Computed values

compound, space group, case, method, remark, result, experiment
O12 Se1 W3, "Pmm2, no. 25", -, GGA-PBEsol, -, ρ_calc 6.388 g cm⁻³; average nearest-neighbor distance 1.775 Å; lattice parameter a 5.207 Å; length of lattice vector b 10.42 Å; unit-cell edge length c 3.941 Å; avg. NN distance at the Se site (5 neighbors) 1.739 Å, -
Bi1 La1 O8 V2, "I-4m2, no. 119", -, GGA-PBEsol, -, ρ_calc 5.473 g cm⁻³; average nearest-neighbor distance 1.833 Å; lattice parameter a 7.369 Å; unit-cell edge length c 6.457 Å; avg. NN distance at the Bi site (8 neighbors) 2.454 Å, -
Bi2 Ge1 Se2 Te2, "Imm2, no. 44", -, GGA-PBE, -, ρ_calc 6.657 g cm⁻³; average nearest-neighbor distance 2.787 Å; lattice parameter a 6.031 Å; length of lattice vector b 6.081 Å; unit-cell edge length c 12.29 Å; average distance from the Bi site to its first coordination shell 3.004 Å, -
iron(II) chloride (FeCl2), "C2/m, no. 12", -, rev-vdW-DF2, not the ground state, ρ_calc 3.398 g cm⁻³; average nearest-neighbor distance 2.450 Å; lattice parameter a 6.218 Å; length of lattice vector b 3.447 Å; unit-cell edge length c 6.143 Å; angle β between the conventional lattice vectors a and c 109.8 deg, "FeCl2 (lawrencite, R-3m): density = 3.212 g/cm³ (298 K, X-ray diffraction)"
bismuth scandate (BiScO3), "Pnma, no. 62", -, GGA-PBEsol, -, ρ_calc 7.776 g cm⁻³; average nearest-neighbor distance 2.137 Å; lattice parameter a 5.834 Å; length of lattice vector b 7.992 Å; unit-cell edge length c 5.532 Å; avg. NN distance at the Bi site (8 neighbors) 2.562 Å, -
ordered HgSe0.5Te0.5, "Pmmm, no. 47", -, r²SCAN, -, ρ_calc 9.665 g cm⁻³; average nearest-neighbor distance 2.963 Å; lattice parameter a 4.195 Å; length of lattice vector b 4.200 Å; unit-cell edge length c 5.926 Å; avg. NN distance at the Hg site (6 neighbors) 2.966 Å, -
zinc difluoride (ZnF2), "Pbcn, no. 60", -, r²SCAN, -, ρ_calc 5.024 g cm⁻³; average nearest-neighbor distance 1.996 Å; lattice parameter a 4.687 Å; length of lattice vector b 5.661 Å; unit-cell edge length c 5.151 Å; shortest interatomic distance involving Zn 1.996 Å, "ZnF2 (tetragonal, P42/mnm): density = 4.84 g/cm³"
PbZnSSe, R3m, -, GGA-PBEsol, -, ρ_calc 5.754 g cm⁻³; average nearest-neighbor distance 2.491 Å; lattice parameter a 4.045 Å; unit-cell edge length c 23.44 Å; avg. NN distance at the Pb site (4 neighbors) 2.867 Å, -
K3 Sb1 Te4, "R3c, no. 161", -, GGA-PBE, -, ρ_calc 3.825 g cm⁻³; average nearest-neighbor distance 3.052 Å; lattice parameter a 12.36 Å; unit-cell edge length c 14.77 Å; average distance from the Te site to its first coordination shell 2.769 Å, -
Mg5 O6 Sn1, "Cm, no. 8", -, GGA-PBEsol, -, ρ_calc 3.554 g cm⁻³; average nearest-neighbor distance 1.993 Å; lattice parameter a 11.22 Å; length of lattice vector b 3.538 Å; unit-cell edge length c 7.964 Å; angle β between the conventional lattice vectors a and c 96.59 deg, -
Al1 Fe1 In2 O6, "C2/m, no. 12", -, GGA-PBEsol, -, ρ_calc 6.617 g cm⁻³; average nearest-neighbor distance 1.936 Å; lattice parameter a 5.286 Å; length of lattice vector b 5.192 Å; unit-cell edge length c 7.470 Å; angle β between the conventional lattice vectors a and c 90.52 deg, -
Ag1 C1 Cd2 Cl1, "Imma, no. 74", Cm atomic arrangement, r²SCAN, -, ρ_calc 6.806 g cm⁻³; average nearest-neighbor distance 2.441 Å; lattice parameter a 6.448 Å; length of lattice vector b 8.979 Å; unit-cell edge length c 6.407 Å, -